Calculated properties

[BLYP] Fe4NiGa2 in R-3m, neutral C_i, 28-atom host supercell, chemical potentials taken from the elemental phases (remark: doubtful: it includes the strain energy of another functional's geometry): energy of formation = 1.7 eV
[HISS] Al4TiO8 in C2/m, Pb_Al (4-fold site), 1 out of 12: calculated largest gap near EF = 2.453 eV, calculated HOMO-LUMO gap = 1.716 eV, cell spin magnetic moment = 1 μ_B, largest atomic spin magnetic moment = 0.176 μ_B
[DFT-PBEsol] Gd3SbO7 in Cmcm: largest atomic spin magnetic moment = 6.869 μ_B
[DFT-r2SCAN] GdCu2Ge2 in I4/mmm (remark: doubtful: it includes the strain energy of another functional's geometry): ΔEf = -0.5 eV per atom
[DFT-PBEsol] CoPt (001) surface in I4_1/amd, 9.4 Å thick film: mean nearest-neighbour (NN) spacing = 2.565 angstrom, height difference between the highest and lowest nuclei in the film = 7.511 angstrom, shortest interatomic distance d_min = 2.521 angstrom
[DFT-r2SCAN] Si2Te, Bi_Te in a sheet, 1 out of 8: lattice parameter a = 3.851 angstrom, unit-cell parameter b = 3.932 angstrom, z_max − z_min of the atomic positions = 7.533 angstrom, mean distance between the dopant and its 2 nearest neighbours = 2.630 angstrom, areal strain based on area per atom = -1.057 %
[r2SCAN+D3(BJ)] Rb2NaRhF6 (110) surface in Fm-3m, 9.0 Å thick film: E_surf = 0.6 J/m²
[BEEF-vdW] Co2NiAl3 in P3m1: average DOS within approximately ±0.4 eV of the Fermi level = 0.683 states/eV per atom, spin polarization near EF = -40.87 %, largest atomic spin magnetic moment = 1.363 μ_B
[BEEF-vdW] chalcopyrite CuAlSe2 in I-42d: calculated largest gap near EF = 1.190 eV, calculated HOMO-LUMO gap = 1.190 eV; vs experimental value: band gap = 2.67 eV (direct)
[PET-OMat-S (machine-learned potential)] Al2AsBi in I-42d, neutral As_i, 32-atom host supercell, chemical potentials taken from the elemental phases: energy of formation = 2.0 eV
[mTASK] CaCu2GeSe4 (100) surface in I-42m, 15.2 Å thick film: ionisation energy = 4.7 eV
[DFT-HSE06] TaMo2ReSe8 in Pmm2, Sb_Mo (site 2 of 2), 1 out of 4: cell spin magnetic moment = 0.764 μ_B, largest atomic spin magnetic moment = 0.426 μ_B
[DFT-PBEsol] NiPdZn10 in Imm2: calculated band gap = 0.0 eV
[r2SCAN+D3(BJ)] Y2ZrAs3 (110) surface in I4/mmm, 8.4 Å thick film: work function = 3.5 eV
[BEEF-vdW] cubic AlN in F-43m, Co_Al, 12.5% Co substitution: calculated largest gap near EF = 1.417 eV, calculated HOMO-LUMO gap = 0.000 eV; vs experimental value: undoped AlN (zincblende, F-43m): band gap = 5.4 eV (298 K)
[DFT-HSE06] wurtzite MgSe in P6_3mc: calculated largest gap near EF = 3.615 eV, calculated HOMO-LUMO gap = 3.615 eV; vs experimental value: MgSe (zinc blende, F-43m): band gap = 4.05 eV (300 K)